First-principles data

PBEsol run on F substituting for O in a stack of amorphous Al₂O₃ sandwiched between W(110) electrodes, with 6.2 nm⁻² of excess O, 1.8 Å from the electrode's outer plane at interface 1, at a site bonded to 1 Al + 3 W, 8.8×10¹³ per cm² (remark: one site in one model; the defect moves or rebonds away from this site) finished: number of Bader electrons that the electrode gains from the defect = 0.45, Bader charge of the F atom = -0.84 e